Formula & Symmetry & Method & Calculated band-gap energy [eV] \\
\hline
LiCaCoH6 & F-43m & SCAN0 & 5.71 \\